First-principles data

## Sr2ZnO3 in C2/c
r2SCAN meta-GGA results
volume: 15 Å³ per atom

## LaAuO2 in No. 166
r2SCAN meta-GGA results
volume: 19 Å³ per atom